First-principles data

Co2Al (P-3m1), (11-20) surface by DFT (r2SCAN) → workfunction 4.9 eV
orthorhombic Mg5Rh14B10 (Fmmm, no. 69) by DFT (r2SCAN) → formation energy per atom -0.5 eV/atom
monoclinic Ag2Ga2TeSe3 (C2, no. 5) by hybrid DFT (HSE06) → calculated lowest direct bandgap 1.32 eV, calculated band gap with SOC 1.22 eV
alpha-niobium dioxide by DFT (r2SCAN) → elastic shear modulus 91 GPa, E 242 GPa [experimental value: shear modulus 97.19 GPa (tetragonal, 296 K, Hill average from single-crystal constants, ultrasonic pulse)]
hexagonal SrPd5(30-31) slab (P6/mmm, no. 191) by DFT (r2SCAN) → γ_surf 1.4 J m⁻²
hexagonal BaPd3Cu2(11-21) slab (P6/mmm, no. 191) by DFT-PBEsol → workfunction 3.9 eV
Sc17WMo3O36 (P1) by DFT (r2SCAN) → formation energy per atom -3.4 eV/atom
TiMoN2 (Pmmn) by DFT (r2SCAN) → particle elongation (Gibbs–Wulff construction) 1.26, flatness of the equilibrium crystal shape 1.04, average surface energy of the equilibrium crystal shape 2.31 J m⁻², formation energy at a particle size of 5 nm -1.014 eV/atom, sphericity of the Wulff shape 0.932
tetragonal Ba2TiSi2O8 (P4bm, no. 100) by DFT (r2SCAN) → calculated E_g 4.4 eV
Ni2Te (Cmcm) by r²SCAN+rVV10 (remark: the magnetic order is undecided) → magnetization M 0.0 μB/atom
tetragonal RbPt4Ge4 (I4/m, no. 87) by DFT (r2SCAN) → volume 20 Å3/atom
monoclinic In3AlN4(11-1) slab (Cm, no. 8) by r²SCAN+rVV10 → γ_surf 1.7 J m⁻²
monoclinic VMo7Br16Cl8 (Cm, no. 8) by r²SCAN+U+rVV10 → formation energy per atom -1.0 eV/atom
monoclinic Cu2ZnSiTe2S2(100) slab (C2, no. 5) by r²SCAN+rVV10 → electron affinity (semilocal DFT) 3.48 eV, semilocal ionization energy 4.62 eV
monoclinic Ba2YCoO5(001) slab (P2_1/c, no. 14), on: anion by r²SCAN+U → H adsorption energy at an anion site -1.44 eV
CuGeAsTe (Pca21), elements: metals by DFT (r2SCAN) → formation energy of the most stable exchange antisite pair 0.75 eV